Crystal & Case & Method & Remark & Reaction energy ΔE [eV] \\
\hline
clean Si(001)-(2×1) with a top layer of Ge & reaction Ga (adatom) + Ge (top layer) → Ga (top layer) + Ge (adatom) (an adatom's exchange into the top layer), 2.36 nm² simulation cell & RPBE//r2SCAN+rVV10 & not checked against measurements & 0.34 \\